Simulation summary

LiAgO2 (space group C2/m)
functional: r²SCAN+rVV10
formation enthalpy: -0.89 eV atom⁻¹

BaPbHf2O6 (space group Amm2)
functional: r2SCAN
volume: 14.4 Å³/atom

spinel Sn3N4 (space group Fd-3m)
functional: the study of doping limits (r²SCAN+rVV10, against HSE06's band edges)
p-type Fermi-level pinning energy above the valence-band maximum: 0.44 eV
n-type pinning energy below the CBM: -1.95 eV

LiAlS2 (space group P1)
functional: a fit to the RPA's screening (on r²SCAN's bands)
reciprocal screening length: 1.22 Å⁻¹

CoSi2 in the type-B orientation on silicon with a substrate doping of 3 × 10²⁰ cm⁻³
functional: PBE
work of separation W_sep: 2.79 J/m²

yttrium sesquioxide (space group R-3c)
functional: r2SCAN
formation enthalpy: -3.82 eV atom⁻¹
experiment: Y2O3 (C-type, Ia-3): formation enthalpy = -1878.2 kJ/mol (298 K)

SrCu (space group R-3m)
functional: r²SCAN+rVV10
volume: 30.6 Å³/atom

F/diamond(111) at a strain of +1%
functional: r²SCAN
ionisation energy: 7.99 eV
vacuum level relative to the conduction band minimum: 3.68 eV

Hf5CuGe3 (space group P63/mcm), interstitial O
functional: r2SCAN
binding energy (BE) of one additional O atom: 2.55 eV
ΔV on adding one O atom: 12.4 Å3
Δμ_tot of the cell upon incorporation of a single O atom: 0.00 μB

Pt2TiAl (space group Fm-3m)
functional: PBE
crystal density: 12.45 g/cm^3
decomposition energy (negative if stable): 60 meV per atom
crystal binding energy relative to isolated atoms: 5.87 eV atom⁻¹
total density of states (TDOS) at EF: 0.82 per eV per atom

La3Mg3Ni2Au (space group P-6), (21-31) slab, nonmagnetic calculation
functional: r2SCAN
surface energy: 1.00 J/m²

LiReIr2 (space group P-6m2)
functional: PBE
volume: 14.4 Å³/atom